Computed values

According to DFT-r2SCAN, RhPb2 (No. 140) has a heat of formation of -0.11 eV per atom.
At the r2SCAN+rVV10 level, potassium tetrachloroiodate (No. 140) shows a heat of formation of -1.05 eV per atom. As measured, KICl4 (monoclinic, H0_10, P21/c) has a formation enthalpy of -570 kJ/mol (298 K).
At the r2SCAN+rVV10 level, Zr2TiSb3 (R-3m) shows a heat of formation of -0.72 eV per atom.
According to r2SCAN+rVV10, CsRhAs (P4/nmm) has a heat of formation of -0.61 eV per atom.
According to DFT-r2SCAN, Th2Al2C3 (No. 12) has a heat of formation of -0.45 eV per atom.
According to r2SCAN+rVV10, LaCoBe2 (No. 160) has a heat of formation of 0.00 eV per atom.
At the r2SCAN+rVV10 level, Zn2SbP2I (No. 15) shows a heat of formation of -0.29 eV per atom.
According to DFT-r2SCAN, PrMg2P2 (No. 164) has a heat of formation of -1.12 eV per atom.